{"formula": "H-covered Si(001)-2×1", "case": "neutral Pb atom on Si's site, 2.36 nm² cell", "xc": "r2SCAN+rVV10", "Hirshfeld charge of the Pb atom (in the top atomic layer) [e]": 0.15, "Hirshfeld charge of the Pb atom (in the second atomic layer) [e]": 0.08, "Hirshfeld charge of the Pb atom (in the third atomic layer (between the dimer rows)) [e]": 0.08, "Hirshfeld charge of the Pb atom (in the third atomic layer (under a dimer row)) [e]": 0.08, "Hirshfeld charge of the Pb atom (in the fourth atomic layer (between the dimer rows)) [e]": 0.08, "Hirshfeld charge of the Pb atom (in the fourth atomic layer (under a dimer row)) [e]": 0.07}
{"formula": "clean Si(001)-2×1, with its top layer of Ge", "case": "reaction Pb (adatom) + Ge (top layer) → Pb (top layer) + Ge (adatom) (incorporation of an adatom), simulation cell of area 2.36 nm²", "xc": "r2SCAN+rVV10", "Hirshfeld charge of the Pb atom (as an adatom) [e]": 0.28, "Hirshfeld charge of the Pb atom (in the top layer) [e]": 0.11}